Calculated properties

Task: estimate the DFT (PBE) result for the (100) surface of TiVO4 in Cmmm (9.8 Å film).
Answer: specific surface energy 0.57 J m-2